{"compound": "bare Pt(111)", "system": "one impact of a neutral 4 eV Xe atom, incident at 45° from the normal, on a line that passes 1.61 Å from Pt at the top and 1.20 Å from Pt at the top, slab at 0 K, depths below the host's highest atom, negative above it", "method": "r²SCAN molecular dynamics", "remark": "one trajectory, not a mean", "projectile depth at 136.8 fs [angstrom]": -2.13, "projectile depth at 172.8 fs [angstrom]": -2.08, "projectile depth at 244.8 fs [angstrom]": -2.52, "projectile depth at 316.8 fs [angstrom]": -3.23, "projectile depth at 388.8 fs [angstrom]": -3.96, "projectile depth at 460.8 fs [angstrom]": -4.66}
{"compound": "clean (100) surface of silicon with buckled dimers in a p(2×2) arrangement", "system": "one impact of a neutral 5 eV Cl atom, normal incidence, impact parameters 1.79 Å to top-layer Si and 0.84 Å to Si at depth 1.4 Å, slab at 0 K, depth measured from the topmost host atom, positive inward", "method": "r²SCAN molecular dynamics", "remark": "one trajectory, not a mean", "projectile depth at 59.3 fs [angstrom]": -0.24, "projectile depth at 80.6 fs [angstrom]": 0.22, "projectile depth at 109.8 fs [angstrom]": 0.54, "projectile depth at 151.8 fs [angstrom]": 0.36, "projectile depth at 193.8 fs [angstrom]": -0.11, "projectile depth at 235.8 fs [angstrom]": -0.51}
{"compound": "bare (100) face of W", "system": "one impact of a neutral 8 eV He atom, normal incidence, impact parameters 0.77 Å to top-layer W and 1.23 Å to W at depth 1.5 Å, slab at 0 K, depth measured from the topmost host atom, positive inward", "method": "r²SCAN molecular dynamics", "remark": "one trajectory, not a mean", "projectile depth at 0.7 fs [angstrom]": -3.42, "projectile depth at 4 fs [angstrom]": -2.77, "projectile depth at 7.3 fs [angstrom]": -2.12, "projectile depth at 10.8 fs [angstrom]": -1.47, "projectile depth at 14.6 fs [angstrom]": -0.96, "projectile depth at 16 fs [angstrom]": -0.92}
{"compound": "bare (-111)-oriented monoclinic HfO2 surface", "system": "one impact of a neutral 35 eV Ar atom, projectile launched perpendicular to the surface, aimed to miss oxygen 1.2 Å deep by 0.80 Å and hafnium 1.2 Å deep by 1.59 Å, 0 K substrate, depths taken from the highest host atom, negative above it", "method": "r²SCAN molecular dynamics", "remark": "one trajectory, not a mean", "projectile depth at 1 fs [angstrom]": -2.92, "projectile depth at 6 fs [angstrom]": -2.27, "projectile depth at 11 fs [angstrom]": -1.62, "projectile depth at 16 fs [angstrom]": -0.97, "projectile depth at 21.3 fs [angstrom]": -0.33, "projectile depth at 29.2 fs [angstrom]": 0.39}
{"compound": "bare (111) face of Cu", "system": "one impact of a neutral 15 eV Ar atom, 0° off-normal, 0 K slab, initial line of flight 0.71 and 1.90 Å from two Cu atoms of the top layer, depth z positive into the slab from the outermost host atom", "method": "r²SCAN molecular dynamics", "remark": "one trajectory, not a mean", "projectile depth at 53 fs [angstrom]": -1.17, "projectile depth at 70.6 fs [angstrom]": -1.59, "projectile depth at 86.8 fs [angstrom]": -2.14, "projectile depth at 102.3 fs [angstrom]": -2.70, "projectile depth at 117.5 fs [angstrom]": -3.27, "projectile depth at 132.7 fs [angstrom]": -3.83}
{"compound": "(0001) face of graphite", "system": "one impact of a neutral 5 eV Ar atom, approach at 45° from perpendicular, extrapolated incoming path passing two first-layer C atoms at 2.00 and 1.01 Å, target temperature 0 K, depth increasing inward from the highest host atom", "method": "r²SCAN molecular dynamics", "remark": "one trajectory, not a mean", "projectile depth at 80.6 fs [angstrom]": -2.21, "projectile depth at 98.8 fs [angstrom]": -2.53, "projectile depth at 117 fs [angstrom]": -2.88, "projectile depth at 135.2 fs [angstrom]": -3.24, "projectile depth at 153.3 fs [angstrom]": -3.60}
{"compound": "bare (110) face of Mo", "system": "one impact of a neutral 5 eV F atom, normally incident on a substrate at 0 K, aimed 0.1 Å off the outermost molybdenum atom, along a line 0.10 Å from top-layer molybdenum and 1.47 Å from molybdenum 2.1 Å beneath the top, depths from the outermost substrate atom, negative on the vacuum side", "method": "r²SCAN molecular dynamics", "remark": "one trajectory, not a mean", "projectile depth at 1.1 fs [angstrom]": -3.06, "projectile depth at 8.1 fs [angstrom]": -2.43, "projectile depth at 14.6 fs [angstrom]": -1.79, "projectile depth at 21.1 fs [angstrom]": -1.37, "projectile depth at 26.3 fs [angstrom]": -1.60, "projectile depth at 34.7 fs [angstrom]": -2.23}